Relaxed structures from a DFT study of Al on Si's site next to Zn on Si's site in Si (Fd-3m)

They can include metastable forms and reference structures, such as a clean host or a free molecule. Learned potentials proposed many of the starting structures, and made any amorphous part.

A periodic cell (AlSi254Zn, net moment 1 μB), relaxed in HSE06:
256
Lattice="-10.8781 10.8781 10.8781 10.8781 -10.8781 10.8781 10.8781 10.8781 -10.8781" pbc="T T T"
Si 8.169 10.861 -8.156
Si 8.145 8.146 -5.442
Si 14.945 4.096 -4.092
Si 6.79 6.793 -4.075
Si 12.119 6.768 -4.062
Si 9.491 9.498 -4.056
Si 6.796 12.236 -4.084
Si 4.078 14.96 -4.079
Si 16.31 2.732 -2.727
Si 8.152 5.434 -2.717
Si 13.571 5.447 -2.733
Si 5.433 8.158 -2.72
Si 10.84 8.153 -2.682
Si 8.139 10.882 -2.707
Si 5.437 13.598 -2.722
Si 2.719 16.32 -2.716
Si 4.08 1.361 -1.361
Si 14.959 1.365 -1.362
Si 6.794 4.077 -1.358
Si 12.235 4.077 -1.36
Si 4.075 6.8 -1.36
Si 6.787 9.513 -1.351
Si 4.079 12.227 -1.371
Si 9.492 6.793 -1.333
Si 0.014 -0.014 0.032
Si 10.88 -0.001 0.001
Si 16.319 0.004 -0.001
Si 2.723 2.727 -0.004
Si 8.163 2.722 -0.002
Si 13.597 2.72 -0.001
Si 5.438 5.445 -0.001
Si 10.877 5.437 0.003
Si 2.716 8.158 0.001
Si 8.143 8.16 0.016
Si 0 10.876 0.001
Si 5.432 10.878 0.004
Si 2.718 13.581 -0.016
Si 4.081 14.931 1.336
Si 1.348 17.65 1.345
Si 9.521 -1.36 1.359
Si 14.957 -1.356 1.358
Si 1.397 1.352 1.374
Si 6.805 1.365 1.357
Si 12.238 1.361 1.359
Si 17.686 1.354 1.364
Si -1.355 4.07 1.364
Si 4.083 4.087 1.357
Si 9.521 4.08 1.362
Si 14.959 4.083 1.352
Si 1.355 6.798 1.358
Si 6.79 6.801 1.37
Si 12.239 6.799 1.358
Si 4.075 9.517 1.363
Si 9.518 9.519 1.361
Si 1.359 12.235 1.359
Si 6.801 12.234 1.359
Si -1.352 20.359 1.374
Si 10.877 -2.719 2.721
Si 8.162 0.003 2.717
Si 13.597 0.001 2.719
Si 2.837 0.057 2.735
Si 0.016 2.709 2.722
Si 10.881 2.72 2.72
Si 16.319 2.719 2.714
Si 5.48 2.764 2.713
Si 2.719 5.442 2.717
Si 13.6 5.439 2.717
Si 8.175 5.458 2.719
Si -0.002 8.158 2.719
Si 5.434 8.162 2.727
Si 10.883 8.163 2.718
Si -2.721 10.875 2.72
Si 2.719 10.879 2.721
Si 8.16 10.878 2.722
Si -0.004 13.594 2.717
Si 5.44 13.594 2.717
Si 2.712 16.281 2.68
Si -0.058 18.918 2.735
Zn 1.178 -1.179 3.828
Si 9.519 -4.082 4.081
Si 14.955 -4.077 4.082
Si 6.804 -1.356 4.078
Si 12.238 -1.359 4.078
Si 17.674 -1.363 4.079
Si -1.348 1.347 4.082
Si 4.145 1.422 4.08
Si 9.522 1.362 4.079
Si 14.957 1.363 4.076
Si 1.362 4.082 4.079
Si 6.826 4.108 4.081
Si 12.24 4.082 4.078
Si -1.364 6.799 4.076
Si 4.076 6.8 4.081
Si 9.529 6.811 4.082
Si 1.359 9.518 4.078
Si 6.799 9.52 4.082
Si -1.363 12.234 4.079
Si 4.081 12.237 4.081
Si 1.355 14.952 4.078
Si -1.422 17.611 4.08
Si 10.876 -5.442 5.443
Si 8.159 -2.718 5.436
Si 13.595 -2.72 5.438
Si 5.484 0.049 5.439
Si 10.877 -0.002 5.437
Si 16.313 0 5.435
Si -2.721 2.72 5.44
Si 2.731 2.733 5.436
Si 8.179 2.74 5.438
Si 13.597 2.721 5.438
Si -5.439 5.438 5.439
Si 0 5.443 5.435
Si 5.443 5.446 5.439
Si 10.887 5.448 5.439
Si -2.722 8.158 5.438
Si 2.719 8.161 5.438
Si 8.161 8.163 5.441
Si 0.002 10.879 5.437
Si 5.442 10.88 5.443
Si -2.741 13.576 5.438
Si 2.717 13.596 5.436
Si -0.05 16.271 5.439
Al 2.823 -2.823 5.546
Si -0.042 0.042 5.549
Si 9.513 -6.799 6.804
Si 14.952 -6.8 6.799
Si 6.782 -4.068 6.786
Si 12.235 -4.079 6.798
Si 9.519 -1.361 6.799
Si 14.956 -1.362 6.795
Si 4.109 -1.241 6.816
Si 1.38 1.386 6.822
Si 6.832 1.388 6.804
Si 12.238 1.356 6.793
Si -1.358 4.082 6.794
Si 4.085 4.088 6.803
Si 9.531 4.091 6.799
Si -4.082 6.8 6.799
Si 1.361 6.8 6.795
Si 6.8 6.804 6.799
Si 12.241 6.804 6.803
Si -6.804 9.515 6.802
Si -1.357 9.517 6.793
Si 4.078 9.52 6.798
Si 9.518 9.522 6.804
Si -4.092 12.224 6.799
Si 1.36 12.237 6.799
Si 6.799 12.242 6.804
Si -1.389 14.924 6.804
Si 5.43 -2.693 8.145
Si 10.874 -8.162 8.168
Si 8.145 -5.432 8.151
Si 13.595 -5.438 8.157
Si 10.876 -2.722 8.159
Si 2.724 0.038 8.197
Si 8.165 0.002 8.16
Si 13.595 -0.007 8.152
Si -0.004 2.739 8.171
Si 5.443 2.725 8.161
Si 10.878 2.714 8.151
Si -2.721 5.441 8.156
Si 2.72 5.445 8.158
Si 8.158 5.441 8.157
Si -5.443 8.158 8.163
Si 0.006 8.161 8.152
Si 5.437 8.161 8.157
Si 10.878 8.161 8.163
Si -8.162 10.878 8.163
Si -2.715 10.877 8.151
Si 2.721 10.88 8.159
Si 8.161 10.882 8.168
Si -5.442 13.597 8.157
Si -0.003 13.591 8.16
Si 9.528 -9.529 9.54
Si 6.797 -6.797 9.516
Si 12.236 -6.796 9.517
Si 4.066 -4.067 9.494
Si 9.512 -4.082 9.516
Si 1.358 -1.359 9.518
Si 6.801 -1.357 9.518
Si 12.236 -1.362 9.517
Si -1.358 1.358 9.516
Si 4.084 1.385 9.545
Si 9.522 1.358 9.52
Si -4.078 4.077 9.514
Si 1.364 4.091 9.527
Si 6.8 4.083 9.52
Si 12.238 4.067 9.508
Si -6.803 6.803 9.528
Si -1.349 6.799 9.507
Si 4.078 6.803 9.518
Si 9.516 6.798 9.517
Si -9.518 9.517 9.526
Si -4.068 9.517 9.508
Si 1.361 9.52 9.517
Si 6.795 9.519 9.517
Si -1.359 12.234 9.52
Si 8.159 -8.16 10.879
Si 5.43 -5.431 10.861
Si 10.874 -5.442 10.878
Si 2.718 -2.719 10.875
Si 8.158 -2.72 10.877
Si -0.001 0 10.879
Si 5.44 0 10.881
Si -2.72 2.719 10.878
Si 2.717 2.735 10.894
Si 8.156 2.714 10.876
Si -5.438 5.438 10.877
Si -0.001 5.446 10.882
Si 5.433 5.44 10.877
Si 10.871 5.421 10.862
Si -8.165 8.164 10.896
Si -2.704 8.16 10.862
Si 2.719 8.161 10.879
Si 8.151 8.155 10.874
Si -5.422 10.884 10.862
Si 6.795 -4.081 12.23
Si 4.078 -1.362 12.236
Si 9.517 -1.361 12.237
Si 1.358 1.36 12.24
Si 6.797 1.357 12.241
Si -1.357 4.077 12.237
Si 4.076 4.087 12.249
Si 9.512 4.072 12.236
Si -4.053 6.796 12.215
Si 1.361 6.803 12.241
Si 6.791 6.795 12.236
Si -6.773 9.53 12.224
Si 8.158 -5.442 13.592
Si 5.439 -2.722 13.595
Si 2.714 -0.006 13.596
Si 0 2.718 13.6
Si 5.42 2.702 13.598
Si -2.716 5.437 13.595
Si 2.716 5.444 13.605
Si 8.114 5.398 13.592
Si -5.404 8.165 13.558
Si 5.435 8.158 13.595
Si -6.772 6.771 14.839
Si 6.798 -6.799 14.952
Si 4.08 -4.08 14.956
Si 1.36 -1.36 14.959
Si 6.795 -1.362 14.957
Si 4.066 1.349 14.96
Si -1.36 1.359 14.959
Si -4.077 4.076 14.954
Si 1.357 4.079 14.96
Si 6.77 4.051 14.959
Si 2.72 -2.721 16.318
Si 0 0 16.32
Si 5.429 -0.01 16.317
Si -2.719 2.719 16.319
Si 2.715 2.716 16.32
Si -5.449 5.449 16.293
Si 5.432 5.434 16.317
Si 1.356 1.36 17.682

A periodic cell (AlSi254Zn, charge -1), relaxed in HSE06:
256
Lattice="-10.8781 10.8781 10.8781 10.8781 -10.8781 10.8781 10.8781 10.8781 -10.8781" pbc="T T T"
Si 9.519 9.521 -9.519
Si 10.885 8.167 -8.159
Si 9.527 6.81 -6.8
Si 8.146 8.16 -5.453
Si 5.441 5.442 -5.438
Si 8.158 13.595 -5.441
Si 5.44 16.287 -5.412
Si 4.08 4.078 -4.08
Si 9.521 4.08 -4.079
Si 14.956 4.079 -4.079
Si 6.796 6.801 -4.079
Si 12.235 6.796 -4.081
Si 9.498 9.517 -4.1
Si 6.787 12.236 -4.089
Si 4.08 14.937 -4.06
Si 5.441 2.72 -2.716
Si 16.322 2.728 -2.717
Si 2.719 5.438 -2.721
Si 8.155 5.438 -2.72
Si 13.599 5.439 -2.719
Si 5.437 8.159 -2.719
Si 10.851 8.157 -2.749
Si 2.717 10.875 -2.718
Si 8.141 10.876 -2.737
Si 5.437 13.583 -2.707
Si 2.721 16.299 -2.702
Si 4.076 1.36 -1.361
Si 14.96 1.364 -1.361
Si 6.796 4.079 -1.357
Si 12.236 4.077 -1.362
Si 4.077 6.798 -1.36
Si 9.516 6.794 -1.364
Si 6.797 9.517 -1.36
Si 12.198 9.505 -1.395
Si 4.077 12.228 -1.351
Si 9.491 12.24 -1.384
Si 6.796 14.957 -1.357
Si 9.527 1.358 -1.348
Si 14.911 6.822 -1.336
Si 1.361 14.948 -1.348
Si 10.885 -0.001 0.009
Si 16.318 0.002 -0.001
Si 2.715 2.721 -0.003
Si 8.146 2.705 0.002
Si 13.6 2.723 0
Si 5.437 5.44 0.001
Si 10.851 5.409 -0.001
Si 2.717 8.157 -0.001
Si 8.159 8.156 -0.002
Si 13.488 8.162 0.003
Si 5.44 10.874 0.005
Si 10.844 10.875 -0.047
Si 2.72 13.59 0.009
Si 8.155 13.599 -0.002
Si 0.014 16.329 0.002
Si 12.198 6.763 1.346
Si 4.08 -1.361 1.361
Si 9.519 -1.361 1.363
Si 14.958 -1.359 1.359
Si 6.79 1.35 1.361
Si 1.36 1.359 1.359
Si 12.242 1.362 1.362
Si 17.678 1.364 1.357
Si -1.36 4.079 1.361
Si 4.076 4.078 1.359
Si 9.498 4.059 1.359
Si 14.955 4.087 1.362
Si 1.355 6.797 1.357
Si 6.797 6.798 1.359
Si 4.078 9.517 1.359
Si 9.521 9.515 1.357
Si 1.357 12.233 1.362
Si 6.8 12.238 1.362
Si -1.34 14.977 1.359
Si 4.08 14.956 1.363
Si 1.369 17.685 1.361
Si 5.44 -2.721 2.722
Si 10.876 -2.723 2.724
Si 2.72 -0.001 2.72
Si 8.157 -0.003 2.722
Si 13.598 0 2.719
Si 19.035 0.002 2.717
Si 0 2.719 2.718
Si 5.43 2.712 2.719
Si 10.878 2.719 2.721
Si 16.317 2.723 2.717
Si 2.717 5.44 2.717
Si 8.141 5.421 2.718
Si 13.596 5.447 2.721
Si 10.844 8.111 2.717
Si -0.005 8.158 2.717
Si 5.44 8.163 2.716
Si 2.719 10.877 2.719
Si 8.162 10.874 2.716
Si 0 13.597 2.721
Si 5.441 13.599 2.724
Si -2.702 16.334 2.718
Si 2.722 16.318 2.722
Si 4.082 -4.081 4.084
Si 9.518 -4.086 4.085
Si 14.955 -4.081 4.08
Si 1.364 -1.358 4.082
Si 6.8 -1.363 4.084
Si 12.238 -1.361 4.079
Si 17.668 -1.359 4.07
Si -1.358 1.358 4.078
Si 4.077 1.355 4.082
Si 9.52 1.358 4.078
Si 14.955 1.362 4.075
Si -4.077 4.077 4.082
Si 1.36 4.077 4.078
Si 6.787 4.07 4.078
Si 12.239 4.082 4.078
Si -1.358 6.796 4.082
Si 4.077 6.807 4.07
Si 9.491 6.775 4.081
Si 14.971 6.763 4.119
Si 12.222 9.401 4.095
Si -4.044 9.505 4.119
Si 1.357 9.52 4.075
Si 6.8 9.521 4.08
Si -1.363 12.236 4.078
Si 4.08 12.237 4.079
Si -4.056 14.984 4.081
Si 1.361 14.955 4.078
Si 5.444 -5.437 5.448
Si 2.722 -2.72 5.443
Si 8.155 -2.725 5.448
Si 13.593 -2.723 5.441
Si 0 0.001 5.439
Si 5.439 -0.003 5.443
Si 10.879 -0.002 5.438
Si 16.308 -0.001 5.432
Si 2.718 2.719 5.439
Si 8.158 2.717 5.437
Si 13.596 2.719 5.439
Si 0.002 5.439 5.437
Si 10.875 5.435 5.442
Si 5.437 5.451 5.425
Si 2.72 8.167 5.432
Si 8.155 8.156 5.44
Si 10.894 10.846 5.423
Si 0 10.879 5.439
Si 5.441 10.882 5.441
Si -2.716 13.6 5.442
Si 2.721 13.597 5.439
Si 0.002 16.317 5.437
Si 13.6 8.111 5.473
Si -2.69 8.157 5.466
Si -5.392 10.875 5.473
Si 9.518 -6.799 6.799
Si 6.785 -4.067 6.821
Si 12.232 -4.086 6.799
Si 4.076 -1.358 6.807
Si 9.519 -1.359 6.799
Si 14.954 -1.361 6.798
Si 1.361 1.358 6.802
Si 6.801 1.362 6.797
Si 12.239 1.358 6.797
Si -1.361 4.08 6.796
Si 4.08 4.099 6.779
Si 9.517 4.076 6.8
Si -4.075 6.794 6.801
Si 1.361 6.81 6.79
Si 6.796 6.801 6.799
Si 12.236 6.775 6.826
Si -6.796 9.515 6.796
Si -1.34 9.517 6.819
Si 4.08 9.521 6.798
Si 9.519 9.517 6.798
Si -4.056 12.24 6.826
Si 1.361 12.237 6.797
Si 6.804 12.243 6.799
Si 5.44 2.746 8.129
Si 2.721 5.456 8.141
Si 8.154 -5.436 8.163
Si 5.423 -2.704 8.193
Si 10.869 -2.725 8.162
Si 2.718 0.001 8.167
Si 8.158 -0.002 8.159
Si -0.003 2.722 8.155
Si 10.88 2.717 8.159
Si -2.719 5.438 8.162
Si 8.159 5.442 8.158
Si -5.438 8.156 8.158
Si 0.014 8.16 8.171
Si 5.438 8.16 8.16
Si 10.877 8.156 8.162
Si -8.156 10.874 8.155
Si -2.702 10.876 8.176
Si 2.722 10.88 8.16
Si 8.159 10.878 8.158
Si 0.002 13.595 8.159
Si 9.518 -9.513 9.513
Si 6.785 -6.777 9.532
Si 12.232 -6.8 9.513
Si 9.496 -4.066 9.532
Si 12.233 -1.363 9.517
Si 6.776 -1.314 9.541
Si 4.093 1.399 9.483
Si 9.52 1.362 9.516
Si 1.358 4.106 9.495
Si 6.803 4.081 9.514
Si -6.798 6.798 9.52
Si -1.36 6.801 9.521
Si 4.08 6.8 9.518
Si 9.518 6.801 9.521
Si -9.519 9.521 9.517
Si -4.079 9.517 9.52
Si 1.369 9.52 9.527
Si 6.799 9.52 9.518
Si 2.722 2.753 10.831
Si 10.876 -10.875 10.876
Si 8.155 -8.15 10.874
Si 5.423 -5.405 10.894
Si 10.869 -5.437 10.873
Si 8.124 -2.704 10.894
Si 10.874 -0.003 10.878
Si 5.436 0.109 10.881
Si 8.188 2.746 10.878
Si -5.44 5.44 10.88
Si -0.001 5.442 10.876
Si 5.441 5.438 10.876
Si -8.156 8.163 10.877
Si -2.721 8.159 10.88
Si 2.723 8.157 10.883
Si 8.157 8.16 10.879
Si -5.444 10.874 10.877
Zn 4.289 -1.57 12.028
Si 1.344 1.375 12.121
Si 9.51 -1.358 12.241
Si 6.834 1.399 12.225
Si -1.359 4.078 12.237
Si 4.082 4.076 12.235
Si -4.079 6.798 12.24
Si 1.359 6.797 12.241
Si 6.799 6.8 12.237
Si 6.775 -4.056 12.285
Si 8.158 -5.439 13.596
Si 8.15 0.001 13.599
Si 0.016 2.703 13.566
Si 5.486 2.753 13.595
Si -2.719 5.438 13.598
Si 2.723 5.435 13.594
Si 5.434 8.157 13.594
Si 5.435 -2.716 13.708
Al 2.64 0.078 13.677
Si -1.337 1.346 14.944
Si 1.373 4.056 14.944
Si 4.196 1.375 14.973
Si -4.074 4.078 14.963
Si -2.703 2.711 16.309
Si 2.751 2.703 16.301
Si 0.008 5.422 16.309
Si 1.373 1.346 17.654
Si 0.008 2.711 19.02

A periodic cell (AlSi254Zn, charge -1), relaxed in DD-r2SCAN (8.5% exact exchange):
256
Lattice="-10.8755 10.8755 10.8755 10.8755 -10.8755 10.8755 10.8755 10.8755 -10.8755" pbc="T T T"
Si 9.515 9.519 -9.517
Si 10.881 8.165 -8.157
Si 9.524 6.808 -6.798
Si 8.144 8.158 -5.45
Si 5.438 5.441 -5.436
Si 10.876 5.438 -5.44
Si 8.155 13.592 -5.44
Si 5.436 16.286 -5.412
Si 9.517 4.079 -4.077
Si 14.951 4.079 -4.077
Si 6.793 6.8 -4.078
Si 12.231 6.795 -4.08
Si 9.496 9.515 -4.097
Si 6.785 12.234 -4.087
Si 4.078 14.935 -4.06
Si 5.438 2.72 -2.715
Si 10.876 2.717 -2.718
Si 16.316 2.728 -2.716
Si 8.152 5.437 -2.719
Si 13.594 5.44 -2.716
Si 5.434 8.157 -2.718
Si 10.849 8.156 -2.746
Si 8.138 10.874 -2.736
Si 5.435 13.581 -2.707
Si 2.719 16.296 -2.702
Si 4.074 1.36 -1.361
Si 14.955 1.364 -1.36
Si 6.794 4.078 -1.357
Si 12.231 4.076 -1.361
Si 4.075 6.796 -1.36
Si 9.512 6.793 -1.363
Si 6.795 9.515 -1.359
Si 12.197 9.503 -1.391
Si 4.075 12.226 -1.351
Si 9.489 12.236 -1.382
Si 6.793 14.954 -1.357
Si 9.524 1.358 -1.348
Si 14.908 6.822 -1.334
Si 1.359 14.945 -1.348
Si 10.881 -0.001 0.009
Si 16.313 0.002 -0.001
Si 2.714 2.72 -0.002
Si 8.144 2.706 0.002
Si 13.596 2.723 0.001
Si 5.434 5.438 0.001
Si 10.849 5.41 0
Si 2.715 8.155 -0.001
Si 8.156 8.155 -0.001
Si 13.491 8.167 0.011
Si 5.438 10.872 0.005
Si 10.842 10.874 -0.045
Si 2.718 13.587 0.009
Si 8.152 13.595 -0.002
Si 0.011 16.324 0.002
Si 12.197 6.765 1.347
Si 4.078 -1.361 1.361
Si 9.515 -1.361 1.363
Si 14.953 -1.358 1.359
Si 1.358 1.359 1.359
Si 6.788 1.35 1.361
Si 12.238 1.362 1.362
Si 17.672 1.364 1.357
Si -1.362 4.079 1.361
Si 4.074 4.077 1.359
Si 9.496 4.059 1.359
Si 14.949 4.086 1.363
Si 1.354 6.796 1.357
Si 6.795 6.797 1.359
Si 4.076 9.515 1.359
Si 9.519 9.513 1.357
Si 1.355 12.231 1.362
Si 6.797 12.235 1.362
Si -1.342 14.972 1.359
Si 4.078 14.953 1.363
Si 1.367 17.681 1.361
Si 5.437 -2.72 2.722
Si 10.872 -2.722 2.723
Si 2.718 0 2.72
Si 8.154 -0.003 2.722
Si 13.593 0 2.719
Si 19.03 0.002 2.717
Si -0.002 2.719 2.717
Si 5.428 2.712 2.719
Si 10.874 2.718 2.72
Si 16.312 2.723 2.717
Si 2.715 5.439 2.717
Si 8.138 5.42 2.718
Si 13.591 5.447 2.721
Si 10.842 8.111 2.718
Si -0.006 8.157 2.717
Si 5.438 8.161 2.716
Si 2.717 10.875 2.719
Si 8.159 10.872 2.716
Si -0.001 13.594 2.72
Si 5.439 13.596 2.723
Si -2.703 16.33 2.718
Si 2.72 16.314 2.722
Si 4.08 -4.08 4.083
Si 9.515 -4.084 4.084
Si 14.95 -4.08 4.079
Si 1.362 -1.357 4.082
Si 6.797 -1.363 4.083
Si 12.234 -1.36 4.079
Si 17.663 -1.358 4.07
Si -1.36 1.358 4.078
Si 4.075 1.355 4.082
Si 9.516 1.358 4.078
Si 14.95 1.362 4.074
Si -4.078 4.076 4.081
Si 1.359 4.077 4.078
Si 6.785 4.069 4.077
Si 12.235 4.081 4.077
Si -1.359 6.795 4.081
Si 4.075 6.805 4.07
Si 9.489 6.774 4.08
Si 14.965 6.765 4.115
Si 12.224 9.405 4.088
Si -4.048 9.503 4.115
Si 1.355 9.518 4.074
Si 6.797 9.518 4.079
Si -1.364 12.233 4.077
Si 4.077 12.235 4.079
Si -4.057 14.979 4.08
Si 1.359 14.952 4.078
Si 5.441 -5.435 5.447
Si 2.72 -2.719 5.442
Si 8.152 -2.724 5.447
Si 13.589 -2.722 5.44
Si -0.002 0.001 5.438
Si 5.436 -0.003 5.442
Si 10.874 -0.002 5.438
Si 16.303 -0.001 5.431
Si 2.716 2.719 5.438
Si 8.155 2.716 5.436
Si 13.592 2.718 5.438
Si 0.001 5.438 5.436
Si 5.435 5.449 5.425
Si 10.871 5.434 5.441
Si 2.718 8.165 5.431
Si 8.152 8.154 5.439
Si 10.893 10.844 5.419
Si -0.001 10.876 5.438
Si 5.439 10.879 5.44
Si -2.717 13.597 5.441
Si 2.719 13.595 5.438
Si 13.594 8.111 5.47
Si -2.693 8.156 5.463
Si -5.394 10.874 5.47
Si 9.515 -6.798 6.797
Si 6.783 -4.066 6.819
Si 12.228 -4.085 6.797
Si 4.074 -1.357 6.806
Si 9.514 -1.358 6.799
Si 14.949 -1.361 6.797
Si 1.359 1.358 6.801
Si 6.798 1.362 6.796
Si 12.234 1.358 6.796
Si -1.362 4.079 6.795
Si 4.078 4.097 6.779
Si 9.514 4.075 6.798
Si -4.076 6.793 6.8
Si 1.359 6.808 6.788
Si 6.793 6.799 6.797
Si 12.232 6.774 6.823
Si -1.342 9.515 6.816
Si 4.078 9.519 6.797
Si 9.517 9.515 6.795
Si -4.057 12.236 6.823
Si 1.359 12.234 6.796
Si 6.802 12.24 6.797
Si 5.437 2.744 8.13
Si 2.719 5.454 8.139
Si 8.151 -5.434 8.161
Si 13.593 -5.44 8.155
Si 5.421 -2.703 8.19
Si 10.865 -2.724 8.16
Si 2.716 0.001 8.166
Si 8.153 -0.001 8.159
Si 13.591 -0.003 8.158
Si -0.004 2.721 8.153
Si 10.876 2.717 8.157
Si -2.72 5.437 8.16
Si 8.156 5.441 8.156
Si -5.438 8.155 8.156
Si 0.011 8.158 8.168
Si 5.435 8.158 8.158
Si 10.873 8.154 8.16
Si -8.155 10.872 8.153
Si -2.703 10.874 8.174
Si 2.72 10.878 8.158
Si 8.157 10.876 8.155
Si 9.515 -9.511 9.51
Si 6.783 -6.776 9.529
Si 12.228 -6.798 9.51
Si 9.493 -4.066 9.529
Si 12.229 -1.363 9.515
Si 6.771 -1.316 9.541
Si 4.09 1.396 9.485
Si 9.516 1.362 9.515
Si 1.356 4.104 9.493
Si 6.8 4.081 9.513
Si -6.798 6.797 9.518
Si -1.361 6.8 9.519
Si 4.078 6.798 9.516
Si 9.515 6.799 9.519
Si -4.08 9.515 9.518
Si 1.367 9.517 9.524
Si 6.797 9.518 9.515
Si 2.718 2.751 10.831
Si 10.872 -10.872 10.873
Si 8.152 -8.148 10.871
Si 5.421 -5.405 10.892
Si 10.865 -5.435 10.871
Si 8.122 -2.703 10.892
Si 10.87 -0.003 10.876
Si 5.426 0.101 10.886
Si 8.182 2.744 10.876
Si -5.44 5.438 10.878
Si -0.002 5.441 10.874
Si 5.438 5.436 10.874
Si -8.155 8.161 10.875
Si -2.721 8.157 10.878
Si 2.721 8.155 10.88
Si 8.154 8.158 10.877
Si -5.444 10.872 10.875
Zn 4.283 -1.565 12.03
Si 1.349 1.368 12.125
Si 9.507 -1.357 12.238
Si 6.828 1.396 12.222
Si -1.358 4.075 12.234
Si 4.08 4.074 12.233
Si -4.079 6.796 12.238
Si 1.358 6.796 12.238
Si 6.796 6.798 12.235
Si 6.771 -4.053 12.279
Si 8.153 -5.435 13.594
Al 2.671 0.045 13.64
Si 8.146 0.001 13.596
Si 0.018 2.7 13.564
Si 5.482 2.751 13.594
Si -2.718 5.435 13.595
Si 2.721 5.434 13.591
Si 5.432 8.155 13.592
Si 5.426 -2.709 13.696
Si -1.337 1.346 14.941
Si 1.372 4.055 14.941
Si 4.187 1.368 14.963
Si -4.074 4.078 14.96
Si -2.704 2.71 16.305
Si 2.748 2.7 16.294
Si 0.007 5.421 16.305
Si 1.371 1.346 17.65
Si 4.079 -1.362 17.669
Si 4.078 4.075 17.67
Si 0.007 2.71 19.016
Si 1.358 -1.357 20.391
